Simulation summary

DFT-r2SCAN predicts that La₄N₂Se₃ (C2/c, #15) has a unit-cell edge length a of 13.40 angstrom, a b of 10.38 angstrom and a lattice parameter c of 6.623 angstrom.
DFT-PBEsol gives Nb₁₆MoRh₁₅ (I4/mmm, #139) a unit-cell edge length a of 8.087 angstrom and a lattice parameter c of 15.12 angstrom.
DFT-r2SCAN predicts that a Zn dopant on a Sn site (ZnSn) in U₂Ru₂Sn (P4/mbm, #127) (1 in 6) has a unit-cell edge length a of 7.494 angstrom, a lattice parameter c of 3.467 angstrom, a ⟨d_NN⟩ (dopant site, 4-fold coordination) of 2.860 angstrom and a relative change in volume per atom of -0.858 %.
DFT-r2SCAN gives a C dopant on a N site (CN) (site 3 of 8) in ordered Hf₀.₁₂₅Zr₀.₂₅Ti₀.₆₂₅N (R3m, #160) (12.5% C) a unit-cell edge length a of 3.099 angstrom, a lattice parameter c of 60.60 angstrom, a ⟨d_NN⟩ (dopant site, 6-fold coordination) of 2.148 angstrom and a relative change in volume per atom of 0.879 %.
r²SCAN+rVV10 predicts that a Cd dopant on a Hg site (CdHg) in HgCN₂ (P2₁/c, #14) (1 in 8) has a unit-cell edge length a of 5.448 angstrom, a b of 7.052 angstrom, a lattice parameter c of 6.641 angstrom and a relative change in volume per atom of -2.108 %.
DFT-r2SCAN gives ordered Rb₀.₅K₀.₅Br₀.₅I₀.₅ (P4/mmm, #123) a unit-cell edge length a of 4.948 angstrom and a lattice parameter c of 7.115 angstrom.
DFT-r2SCAN gives a Zn dopant on a Sn site (ZnSn) in SnCo₃Ge₂ (P6/mmm, #191) (1 in 6) a unit-cell edge length a of 5.113 angstrom, a lattice parameter c of 3.761 angstrom, a ⟨d_NN⟩ (dopant site, 6-fold coordination) of 2.544 angstrom and a relative change in volume per atom of -0.790 %.
DFT-r2SCAN predicts that a Mo dopant on an In site (MoIn) in chalcopyrite AgInTe₂ (1 in 8) has a unit-cell edge length a of 6.499 angstrom, a lattice parameter c of 12.77 angstrom, a ⟨d_NN⟩ (dopant site, 4-fold coordination) of 2.635 angstrom and a relative change in volume per atom of -1.132 %.
DFT-r2SCAN predicts that CsKPt2O4 (Amm2) has a unit-cell edge length a of 6.064 angstrom, a b of 5.048 angstrom, a lattice parameter c of 11.91 angstrom, a ρ of 5.705 g/cm^3, an average distance from each atom to its closest neighbor of 2.182 angstrom and a minimum interatomic distance of 1.952 angstrom.
DFT-r2SCAN gives Sc₃UCo₆Ge₂ (P3m1, #156) a unit-cell edge length a of 5.047 angstrom and a lattice parameter c of 7.566 angstrom.
DFT-r2SCAN predicts that CoNiW₂P₄ (P3̄m1, #164) has a unit-cell edge length a of 3.310 angstrom, a lattice parameter c of 11.15 angstrom, a ρ of 9.558 g/cm^3, an average distance from each atom to its closest neighbor of 2.318 angstrom and a minimum interatomic distance of 2.248 angstrom.
DFT-r2SCAN gives Zn substituting for Ta in NiTa2O6 (P42/mnm) (1 in 8) a unit-cell edge length a of 4.684 angstrom, a lattice parameter c of 9.038 angstrom, a ⟨d_NN⟩ (dopant site, 6-fold coordination) of 2.086 angstrom and a relative change in volume per atom of -2.657 %.
DFT-r2SCAN predicts that LaYSbO₂ (I4mm, #107) has a unit-cell edge length a of 3.941 angstrom and a lattice parameter c of 13.70 angstrom.
DFT-r2SCAN gives Ta substituting for Ge (site 2 of 3) in IrGe4 (P3121) (1 in 24) a unit-cell edge length a of 6.198 angstrom, a lattice parameter c of 7.877 angstrom, a ⟨d_NN⟩ (dopant site, 4-fold coordination) of 2.601 angstrom and a relative change in volume per atom of 0.004 %.
DFT-r2SCAN predicts that In3NP2 (Imm2) has a unit-cell edge length a of 3.954 angstrom, a b of 11.96 angstrom, a lattice parameter c of 5.557 angstrom, a ρ of 5.316 g/cm^3, an average distance from each atom to its closest neighbor of 2.306 angstrom and a minimum interatomic distance of 2.174 angstrom.
DFT-r2SCAN predicts that Sr₂Cu₃InGe₄ (P4̄m2, #115) has a unit-cell edge length a of 4.279 angstrom and a lattice parameter c of 10.78 angstrom.
r²SCAN+D3(BJ) predicts that CaI₂ (R3̄m, #166) has a unit-cell edge length a of 4.477 angstrom and a lattice parameter c of 21.11 angstrom.
DFT-r2SCAN gives a Zn dopant on a Pd site (ZnPd) in Y₂PdGa (P2₁/m, #11) (1 in 8) a unit-cell edge length a of 5.912 angstrom, a b of 4.444 angstrom, a lattice parameter c of 7.640 angstrom, a ⟨d_NN⟩ (dopant site, 9-fold coordination) of 3.010 angstrom and a relative change in volume per atom of 0.648 %.
DFT-r2SCAN gives an Al dopant on a Tl site (AlTl) in Pd₂TlSe₃ (P3̄m1, #164) (25% Al) (remark: doubtful: two programs disagree under PBEsol) a unit-cell edge length a of 7.483 angstrom, a lattice parameter c of 5.384 angstrom, a ⟨d_NN⟩ (dopant site, 6-fold coordination) of 2.746 angstrom and a relative change in volume per atom of -8.163 %.
DFT-r2SCAN predicts that ordered InP₀.₇₅Sb₀.₂₅ (R3m, #160) has a unit-cell edge length a of 4.286 angstrom, a lattice parameter c of 42.19 angstrom, a ρ of 5.002 g/cm^3, an average distance from each atom to its closest neighbor of 2.587 angstrom and a minimum interatomic distance of 2.547 angstrom.
DFT-PBEsol predicts that Ba₂SnTiO₆ (Fm3̄m, #225) has a unit-cell edge length a of 8.094 angstrom, a ρ of 6.729 g/cm^3, an average distance from each atom to its closest neighbor of 2.160 angstrom and an avg. distance from Ba to its 12 NNs of 2.862 angstrom.
DFT-PBEsol gives MnAu₃ (P6₃/mmc, #194) (remark: not the ground state) a unit-cell edge length a of 5.686 angstrom, a lattice parameter c of 4.677 angstrom, a ρ of 16.38 g/cm^3, an average distance from each atom to its closest neighbor of 2.816 angstrom and a minimum interatomic distance of 2.807 angstrom.
DFT-r2SCAN predicts that a Nb dopant on a Hf site (NbHf) in KCuHfS₃ (Cmcm, #63) (1 in 6) has a unit-cell edge length a of 3.712 angstrom, a b of 14.14 angstrom, a lattice parameter c of 9.720 angstrom, a ⟨d_NN⟩ (dopant site, 6-fold coordination) of 2.561 angstrom and a relative change in volume per atom of -0.439 %.
DFT-r2SCAN predicts that Sc₄In₂O (I4/mmm, #139) has a unit-cell edge length a of 4.329 angstrom and a lattice parameter c of 15.29 angstrom.
DFT-r2SCAN gives Ta₂MoCo₅ (Pmmm, #47) a unit-cell edge length a of 3.630 angstrom, a b of 3.637 angstrom, a lattice parameter c of 7.574 angstrom, a ρ of 12.49 g/cm^3, an average distance from each atom to its closest neighbor of 2.550 angstrom and an avg. distance from Mo to its 12 NNs of 2.659 angstrom.
DFT-PBEsol gives a Ni dopant on an Ir site (NiIr) in TiIrCo₆ (P4/mmm, #123) (1 in 4) a unit-cell edge length a of 3.517 angstrom, a lattice parameter c of 7.158 angstrom, a ⟨d_NN⟩ (dopant site, 12-fold coordination) of 2.459 angstrom and a relative change in volume per atom of 0.254 %.
DFT-r2SCAN gives Ag substituting for Mg (site 1 of 3) in Mg3CdZn4S8 (P3m1) (1 in 9) a unit-cell edge length a of 3.909 angstrom, a lattice parameter c of 25.90 angstrom, a ⟨d_NN⟩ (dopant site, 4-fold coordination) of 2.500 angstrom and a relative change in volume per atom of 0.088 %.
DFT-r2SCAN predicts that Pb₇S₄Se₃ (P1, #1) has a unit-cell edge length a of 4.281 angstrom, a b of 4.281 angstrom and a lattice parameter c of 21.48 angstrom.
DFT-r2SCAN predicts that Na₄MgSi₂Se₆ (C2, #5) has a unit-cell edge length a of 7.652 angstrom, a b of 11.86 angstrom and a lattice parameter c of 7.052 angstrom.
DFT-r2SCAN predicts that PdIn (C2/m, #12) has a unit-cell edge length a of 13.15 angstrom, a b of 4.424 angstrom and a lattice parameter c of 7.586 angstrom.
DFT-r2SCAN gives a free-standing 2D crystal of HfSn₂PtSe₈ a unit-cell edge length a of 3.787 angstrom, a b of 12.90 angstrom and a thickness between the outermost atoms of 3.176 angstrom.
DFT-PBEsol gives a Ge dopant on an Al site (GeAl) (5-fold site) in Ca₂MgZn₄Al₃ (C222, #21) (1 in 9) a unit-cell edge length a of 5.936 angstrom, a b of 5.949 angstrom, a lattice parameter c of 11.09 angstrom, a ⟨d_NN⟩ (dopant site, 5-fold coordination) of 2.533 angstrom and a relative change in volume per atom of -0.415 %.